Computed values

| crystal | symmetry | case | theory | result |
|---|---|---|---|---|
| orthorhombic LaNi2Ga | Pmma | - | DFT-r2SCAN | E_f -0.5 eV atom⁻¹ |
| trigonal Ca6BeZn14Sb14 | P3 | spin polarization neglected | HSEsol | D_calc 5.50 g/cm³ |
| rhombohedral Cd4Te3S | R3m | - | r2SCAN+rVV10 | computed smallest direct band-gap energy E_g,dir 0.64 eV |
| ZnBe3Se4 | Pmn21 | - | r2SCAN+rVV10 | D_calc 4.63 g/cm³; energy above the convex hull of competing phases 16 meV atom⁻¹; cohesive energy of the solid 3.92 eV atom⁻¹ |
| BaAg2SiS4 | I222 | (001) surface | r2SCAN+rVV10 | specific surface energy 0.5 J m-2 |
| Sr10(O2)(PO4)6 | P-6 | - | DFT-r2SCAN | D_calc 4.07 g/cm³; energy above the convex hull of competing phases 14 meV atom⁻¹; cohesive energy of the solid 5.75 eV atom⁻¹ |
| monoclinic Bi3GeVMoO12 | P2 | - | DFT-r2SCAN | volume per atom 13 Å3/atom |
| tetragonal Cs2AuH2 | I4/mmm | - | r2SCAN+rVV10 | E_f -0.3 eV atom⁻¹ |